Computed values

| formula | space group | system | theory | remark | result |
|---|---|---|---|---|---|
| Ta diffusion along the coincident-site Ru(0001)/TiN(111) heterointerface (Ti-terminated TiN) | - | periodic interface cell with 16:13 surface cells, 13.9° between the lattices, TiN strain 0.3% × 0.3% | DFT-r2SCAN | this method missed its lab check; an idealized interface | migration barrier of the pair of substitutional Ta and a vacancy on Ru sites (along [2-1-10]) 2.59 eV; migration barrier of the pair of substitutional Ta and a vacancy on Ru sites (along [01-10]) 2.59 eV |
| SiHI<sub>2</sub>/Si-terminated TaSi<sub>2</sub>(10-12) with an I precoverage of 6.5 nm⁻² | - | surface cell area 1.53 nm² | r2SCAN+rVV10//rev-vdW-DF2 | the same calculation in rev-vdW-DF2 missed its lab check on clean surfaces; the surface itself rearranges; the layer rearranges into a higher form than its reference, and a lower one may exist; an adsorbed state may be short-lived; the search may have missed a lower arrangement of the layer | change in adsorption energy from the clean surface (positive if weaker) 1.48 eV |
| the reaction SiBr3N(CH3)2* → SiBr2N(CH3)2* + Br* on Si-terminated Mo5Si3(110) | - | - | RPBE//rev-vdW-DF2 | not checked against measurements | reaction energy (each species adsorbed separately) -1.03 eV |
| H interstitial in amorphous In-W-O (In:W = 5:1) | - | - | HSE06 (relaxed in HSE06) | a learned potential made the glass; not checked against measurements | standard deviation over sites of the energy as a hydroxyl beside two trapped electrons less that as a hydride (charge -1) 0.44 eV |
| alpha-quartz SiO2 | P3221 | S on O's site next to interstitial Na, in its lowest form at each charge | DFT-HSE06 | not checked against measurements | relaxation volume (charge 0) 39.6 Å³ |
| C interstitial (C_i) near the interface, nitrided SiO<sub>2</sub> on 4H-SiC polar faces | - | 5.5 Å into the amorphous SiO2 from interface 1, the Si face, (0001), of 4H-SiC against nitrided SiO2, bonded to 1 O + 1 Si at charge +2, bonded to 1 O + 2 Si at charge -1 | HISS | one site in one model; includes a wider rearrangement of the stack; the defect moves or rebonds away from this site; the same calculation in HSE06 missed its lab check | transition level above valence band of 4H-SiC (0/-1) 3.51 eV |
| amorphous form of Ga<sub>2</sub>O<sub>3</sub> | - | Ga atom (bonded to 4 O; 3.40 Å from the defect) at interstitial H (charge -1; as a hydroxyl; nearest metals Ga at 2.5 Å, Ga at 2.6 Å, Ga at 2.9 Å, Ga at 3.2 Å and Ga at 3.2 Å) | LAK on r2SCAN geometries | such values missed their lab check; a learned potential made the glass; it may ionize in a larger cell; metals trap two of the electrons | quadrupole coupling C_Q of ⁷¹Ga -17.5 MHz |
| uncoated TiN(100) substrate | - | ordered monolayer of the sulfonic acid C8H18O3S (R-SO3H → RSO3* + ½ H2, R = octyl), 3.74 molecules/nm², 1 per cell | BEEF-vdW on rev-vdW-DF2 geometries | not checked against measurements | reaction energy per molecule (from the uncoated surface and the gas, negative if favourable) -2.66 eV; work function of the uncoated surface 3.15 eV |
| cubic gallium monoarsenide | - | Ga<sub>As</sub>–Ga<sub>As</sub> center, charge +1, spin 1/2, about Cs symmetry, nucleus: Ga with 2 As at 2.42 Å and 2 Ga at 2.43 to 2.63 Å, 2.63 Å from the atom with the most spin | DD-PBE0 on HSE06 geometries | the ground state is unsure; the isotropic part lacks core polarization | isotropic ⁶⁹Ga hyperfine coupling a -35.8 MHz; axial ⁶⁹Ga hyperfine coupling b (A∥ = a + 2b) -1.55 MHz |
| C_N centre near the interface of Al<sub>2</sub>O<sub>3</sub>-capped GaN(0001) | - | 1.5 Å deep in GaN, interface 1, Ga-face (0001) GaN/Al<sub>2</sub>O<sub>3</sub> | TASK | one site in one model; a metastable level in HSE06; includes a wider rearrangement of the stack; its depth differs with its charge; the same calculation in HSE06 missed its lab check | transition level above valence band of GaN (+3/+2) 0.42 eV |
| gas-phase ligand exchange between RuOF<sub>4</sub> and SiH<sub>2</sub>Cl<sub>2</sub> to form RuOClF<sub>3</sub> and SiH<sub>2</sub>ClF | - | - | ωB97M-V on a saddle from the learned potential OrbMol-v2 | not checked against measurements; DFT didn't confirm this saddle | transition-state electronic energy relative to the separated reactants (singlet path, step 1 of 2) 16.6 kJ/mol |
| a single W adatom on W(110) with Zr in a quarter of its top layer | - | - | transition-state theory on PBEsol with r2SCAN+rVV10's prefactor | not checked against measurements; the added element's arrangement is assumed | rate per path of hopping in the easiest direction (25 °C) 1.4e-29 s⁻¹; rate per path of hopping in the easiest direction (100 °C) 3e-21 s⁻¹; rate per path of hopping in the easiest direction (250 °C) 9.4e-12 s⁻¹; rate per path of hopping in the easiest direction (400 °C) 1.7e-06 s⁻¹ |